Simulation summary

β-Fe2O3, native O interstitial
functional: r2SCAN+U
binding energy of one added O atom: -1.57 eV
volume that one added O atom takes up: 8.0 Å³
change of the cell's net moment with one O atom added: 0.00 μB
size of the change of volume on adding one O atom: 7.98 Å³

Zr7Pt10 (Cmce), interstitial O
functional: r2SCAN
binding energy of one added O atom: 2.63 eV
volume that one added O atom takes up: 7.0 Å³
change of the cell's net moment with one O atom added: 0.00 μB

V3Ga2C (P4132), interstitial O atom
functional: r2SCAN
binding energy of one added O atom: 0.68 eV
volume that one added O atom takes up: 11.0 Å³
change of the cell's net moment with one O atom added: 0.00 μB

MgTa2N4 (Cmcm), interstitial O
functional: r2SCAN
binding energy of one added O atom: -0.37 eV
volume that one added O atom takes up: 13.3 Å³
change of the cell's net moment with one O atom added: 0.00 μB

LuAM (Lu4Al2O9), native O interstitial
functional: r2SCAN
binding energy of one added O atom: -0.67 eV
volume that one added O atom takes up: 5.7 Å³
change of the cell's net moment with one O atom added: 0.00 μB

V5SiC2 (I4/mcm), interstitial O atom
functional: r2SCAN
binding energy of one added O atom: 1.38 eV
volume that one added O atom takes up: 8.4 Å³
change of the cell's net moment with one O atom added: 0.00 μB

Sc2Zr3N4 (P-3m1), interstitial O atom
functional: r2SCAN
remark: with one N atom pushed out of its site, with the framework broken
binding energy of one added O atom: 6.13 eV

Sc3InN2 (P63/mmc), interstitial O atom
functional: r2SCAN
binding energy of one added O atom: 4.23 eV
volume that one added O atom takes up: 8.5 Å³
change of the cell's net moment with one O atom added: 0.00 μB

Sr3Sn5 (Cmcm), interstitial O atom
functional: r2SCAN
binding energy of one added O atom: 3.28 eV
volume that one added O atom takes up: 12.5 Å³
change of the cell's net moment with one O atom added: 0.00 μB

Fe7Pt6 (R-3m), interstitial O atom
functional: r2SCAN
binding energy of one added O atom: -0.26 eV
volume that one added O atom takes up: 13.8 Å³
change of the cell's net moment with one O atom added: 1.66 μB

YTa2N4 (Cmcm), interstitial O atom
functional: r2SCAN
binding energy of one added O atom: 0.78 eV
volume that one added O atom takes up: 10.7 Å³
change of the cell's net moment with one O atom added: 0.00 μB

Nb3B2 (P4/mbm), interstitial O atom
functional: r2SCAN
binding energy of one added O atom: 1.57 eV
volume that one added O atom takes up: 7.1 Å³
change of the cell's net moment with one O atom added: 0.00 μB